HSE06 on r²SCAN geometries predicts that Zr-doped In2O3 (Ia-3, 9.5×10²⁰ cm⁻³, 3.12% of In sites substituted) (periodic array of neutral dopants, site beside 6 O, at the undoped r2SCAN lattice, site symmetry 2, no spin-orbit coupling) (remark: not checked against measurements; another form is close in energy, and other methods may prefer it) has a VBM shift upon doping, with host-core alignment of -0.053 eV, a retained spectral weight at the valence band maximum (VBM) of 95 %, a Zr-projected weight of the valence-band edge of 0.0 %, a ΔEC on doping (host-core aligned) of -0.040 eV, a Bloch character retained by the conduction band edge of 98 % and a Zr character of the CBM of 0.5 %.
HSE06 on r²SCAN geometries predicts that Si3Ge (P-4m2) doped with bismuth to 7.5×10²⁰ cm⁻³ (6.25% of the germanium sites) (ordered alloy, periodic array of neutral dopants, at the undoped r2SCAN lattice, no spin-orbit coupling) (remark: not checked against measurements) has a VBM shift upon doping, with host-core alignment of -0.025 eV, a retained spectral weight at the valence band maximum (VBM) of 99 %, a Bi-projected weight of the valence-band edge of 2.8 %, a ΔEC on doping (host-core aligned) of -0.250 eV, a Bloch character retained by the conduction band edge of 87 % and a Bi character of the CBM of 8.7 %.
TASK on r²SCAN geometries gives GaAs (F-43m) with Si on 3.12% of the As sites (6.9×10²⁰ cm⁻³) (periodic array of neutral dopants, at the undoped r2SCAN lattice, no spin-orbit coupling) (remark: not checked against measurements) a VBM shift upon doping, with host-core alignment of 0.112 eV, a retained spectral weight at the valence band maximum (VBM) of 97 %, a Si-projected weight of the valence-band edge of 3.6 %, a ΔEC on doping (host-core aligned) of 0.083 eV, a Bloch character retained by the conduction band edge of 93 % and a Si character of the CBM of 0.5 %.
LAK on r²SCAN geometries gives F-43m InP containing 3.1×10²⁰ cm⁻³ of O_P defects (1.56% of P sites) (periodic array of neutral dopants, at the undoped r2SCAN+rVV10 lattice, no spin-orbit coupling) (remark: not checked against measurements) a VBM shift upon doping, with host-core alignment of -0.024 eV, a retained spectral weight at the valence band maximum (VBM) of 96 % and an O-projected weight of the valence-band edge of 0.3 %.
HSE06 on r²SCAN geometries predicts that 3C-SiC (F-43m) containing 3.0×10²¹ cm⁻³ of substitutional Ge_C (6.25% of the C sublattice) (periodic array of neutral dopants, at the undoped r2SCAN lattice, no spin-orbit coupling) (remark: not checked against measurements) has a VBM shift upon doping, with host-core alignment of 0.694 eV, a retained spectral weight at the valence band maximum (VBM) of 55 % and a Ge-projected weight of the valence-band edge of 24 %.
LAK on r²SCAN geometries predicts that GaN (P63mc) with Be on 2.78% of the Ga sites (1.2×10²¹ cm⁻³) (periodic array of neutral dopants, at the undoped r2SCAN lattice, no spin-orbit coupling) (remark: not checked against measurements) has a VBM shift upon doping, with host-core alignment of 0.076 eV, a retained spectral weight at the valence band maximum (VBM) of 96 %, a Be-projected weight of the valence-band edge of 0.5 %, a ΔEC on doping (host-core aligned) of 0.082 eV, a Bloch character retained by the conduction band edge of 99 % and a Be character of the CBM of 0.4 %.
TASK on r²SCAN geometries gives F-43m InAs containing 5.6×10²⁰ cm⁻³ of Sn_In defects (3.12% of In sites) (periodic array of neutral dopants, at the undoped r2SCAN+rVV10 lattice, no spin-orbit coupling) (remark: not checked against measurements) a VBM shift upon doping, with host-core alignment of -0.039 eV, a retained spectral weight at the valence band maximum (VBM) of 100 %, a Sn-projected weight of the valence-band edge of 0.5 %, a ΔEC on doping (host-core aligned) of -0.120 eV, a Bloch character retained by the conduction band edge of 96 % and a Sn character of the CBM of 3.6 %.
r2SCAN gives F-43m SiGe containing 3.7×10²⁰ cm⁻³ of B_Si defects (1.56% of Si sites) (ordered alloy, periodic array of neutral dopants, at the undoped r2SCAN lattice, no spin-orbit coupling) (remark: not checked against measurements) a VBM shift upon doping, with host-core alignment of 0.040 eV, a retained spectral weight at the valence band maximum (VBM) of 99 %, a B-projected weight of the valence-band edge of 1.0 %, a ΔEC on doping (host-core aligned) of 0.030 eV, a Bloch character retained by the conduction band edge of 100 % and a B character of the CBM of 0.4 %.
TASK on r²SCAN geometries gives the P-4m2 phase of Si3Ge in which arsenic substitutes for 12.5% of the germanium atoms (1.5×10²¹ dopants per cm³) (ordered alloy, periodic array of neutral dopants, at the undoped r2SCAN lattice, no spin-orbit coupling) (remark: not checked against measurements) a VBM shift upon doping, with host-core alignment of -0.119 eV, a retained spectral weight at the valence band maximum (VBM) of 98 %, an As-projected weight of the valence-band edge of 2.9 %, a ΔEC on doping (host-core aligned) of -0.260 eV, a Bloch character retained by the conduction band edge of 92 % and an As character of the CBM of 9.3 %.
LAK on r²SCAN geometries predicts that InAs (F-43m) with Zn on 3.12% of the In sites (5.6×10²⁰ cm⁻³) (periodic array of neutral dopants, at the undoped r2SCAN+rVV10 lattice, no spin-orbit coupling) (remark: not checked against measurements) has a VBM shift upon doping, with host-core alignment of 0.057 eV, a retained spectral weight at the valence band maximum (VBM) of 99 %, a Zn-projected weight of the valence-band edge of 1.4 %, a ΔEC on doping (host-core aligned) of 0.050 eV, a Bloch character retained by the conduction band edge of 100 % and a Zn character of the CBM of 1.2 %.
r²SCAN on r²SCAN+rVV10 geometries predicts that S-site-doped 2H-WS2 (P63/mmc) with an atomic ratio Br/(S + Br) of 1% (3.7×10²⁰ cm⁻³) (bulk layered crystal, periodic array of neutral dopants, at the undoped r2SCAN+rVV10 lattice, no spin-orbit coupling) (remark: not checked against measurements; its carriers are neither clearly free nor bound) has a VBM shift upon doping, with host-core alignment of -0.015 eV, a retained spectral weight at the valence band maximum (VBM) of 99 % and a Br-projected weight of the valence-band edge of 0.1 %.
TASK on r²SCAN geometries predicts that 3C-SiC (F-43m) containing 1.8×10²¹ cm⁻³ of substitutional Bi_Si (3.7% of the Si sublattice) (periodic array of neutral dopants, at the undoped r2SCAN lattice, no spin-orbit coupling) (remark: not checked against measurements) has a VBM shift upon doping, with host-core alignment of -0.056 eV, a retained spectral weight at the valence band maximum (VBM) of 95 %, a Bi-projected weight of the valence-band edge of 2.6 %, a ΔEC on doping (host-core aligned) of -0.086 eV, a Bloch character retained by the conduction band edge of 97 % and a Bi character of the CBM of 6.2 %.
TASK on r²SCAN geometries predicts that Te-doped GaN (P63mc, 2.08% of N sites substituted, 9.2×10²⁰ cm⁻³) (periodic array of neutral dopants, at the undoped r2SCAN lattice, no spin-orbit coupling) (remark: not checked against measurements) has a VBM shift upon doping, with host-core alignment of 0.092 eV, a retained spectral weight at the valence band maximum (VBM) of 81 %, a Te-projected weight of the valence-band edge of 11 %, a ΔEC on doping (host-core aligned) of -0.058 eV, a Bloch character retained by the conduction band edge of 94 % and a Te character of the CBM of 0.5 %.
TASK on r²SCAN geometries predicts that β-Ga2O3 (C2/m) with Cl on 1.11% of the O sites (6.3×10²⁰ cm⁻³) (periodic array of neutral dopants, site beside 3 Ga (1 of them tetrahedral), at the undoped r2SCAN lattice, no spin-orbit coupling) (remark: not checked against measurements) has a VBM shift upon doping, with host-core alignment of -0.004 eV, a retained spectral weight at the valence band maximum (VBM) of 98 %, a Cl-projected weight of the valence-band edge of 0.6 %, a ΔEC on doping (host-core aligned) of -0.026 eV, a Bloch character retained by the conduction band edge of 99 % and a Cl character of the CBM of 0.5 %.
HSE06 on r²SCAN+rVV10 geometries predicts that 2H-WSe2 (P63/mmc) doped on the Se site to P/(P + Se) = 6.25% (2.0×10²¹ cm⁻³) (bulk layered crystal, periodic array of neutral dopants, at the undoped r2SCAN+rVV10 lattice, no spin-orbit coupling) (remark: not checked against measurements) has a VBM shift upon doping, with host-core alignment of 0.478 eV, a retained spectral weight at the valence band maximum (VBM) of 74 %, a P-projected weight of the valence-band edge of 15 %, a ΔEC on doping (host-core aligned) of 0.083 eV, a Bloch character retained by the conduction band edge of 96 % and a P character of the CBM of 0.9 %.
TASK on r²SCAN geometries gives Si (Fd-3m) doped with 0.463 at.% substitutional Ge (2.3×10²⁰ cm⁻³) (periodic array of neutral dopants, at the undoped r2SCAN lattice, no spin-orbit coupling) (remark: not checked against measurements; the relaxation didn't fully converge) a VBM shift upon doping, with host-core alignment of 0.003 eV, a retained spectral weight at the valence band maximum (VBM) of 100 %, a Ge-projected weight of the valence-band edge of 0.8 %, a ΔEC on doping (host-core aligned) of 0.001 eV, a Bloch character retained by the conduction band edge of 100 % and a Ge character of the CBM of 0.5 %.